orthorhombic BaSn3S4 (Cmmm, orthorhombic); PET-OMat-S (machine-learned potential); atomic volume: 27.3 A^3/atom
orthorhombic TiRh5 (Cmmm, orthorhombic); LDA; density of states N(E) averaged over approximately EF ± 0.2 eV: 1.088 states/eV per atom